DFT results

La8Sc7HfO24 [P-1]
functional: r²SCAN
mean atomic volume: 13 A^3/atom